crystal	symmetry	system	method	bulk modulus [GPa]
Sc4PtNi2Sn	R-3m, rhombohedral	in the unit cell of Sc4PtNi2Ga	GGA-PBEsol	141
Mg4Ag3Ge	R-3m, rhombohedral	-	PET-MAD-S 1.6 (machine-learned potential)	64
LiHfRhPb	F-43m, cubic	-	PET-OMat-S (machine-learned potential)	118
AuBiS	P1, triclinic	-	GGA-PBEsol	35
Cs2MnI6	Fm-3m	-	GGA-PBEsol	12
TiPtGe	P4/nmm, tetragonal	-	PET-OMAD-S (machine-learned potential)	137
Ta4VTi5	P4/mmm, tetragonal	-	GGA-PBEsol	156
VMnGa	I4mm, tetragonal	-	MACE-MPA-0 (machine-learned potential)	146
IrPt5Cu4	P4/mmm	-	GGA-PBEsol	243
RbNiO6I	P312, trigonal	-	PET-OMAD-S (machine-learned potential)	56
CaBeSbH	P3m1, trigonal	-	SevenNet-0 (machine-learned potential)	49
NbRu4Al3	P4/mmm, tetragonal	-	PET-OMAD-S (machine-learned potential)	213
TiCo7	P-6m2, hexagonal	-	EAM (force field)	171
Cd6SSe2Te3	Pmm2	-	r²SCAN	46
Y5Ge2O12	C2/m, monoclinic	-	MACE-MPA-0 (machine-learned potential)	148
Be3HgSe4	P-43m, cubic	-	PBE0	72